DFT results

Compound  Space group  System  Method  WF [eV]
Al8Cu4Nd  I4/mmm  (100) surface plane, outermost layer Al, subsurface Al and 4 Cu  r2SCAN  4.41